DFT results

Task: estimate the SG4 result for the strontium rhodium aluminum silicide SrRhAl4Si2 [P4/mmm].
Answer: volume 18.1 Å³ per atom

Task: estimate the MACE-MPA-0 (machine-learned potential) result for Ca2InPN4 [Pmn21].
Answer: volume 14.8 Å³ per atom

Task: estimate the r²SCAN+SOC result for the magnesium zirconium carbide MgZr2C [R-3m].
Answer: volume 18.9 Å³ per atom

Q: What does PBEsol give for intermetallic NbW2 [Cmme]?
A: The volume is 16.2 Å³ per atom.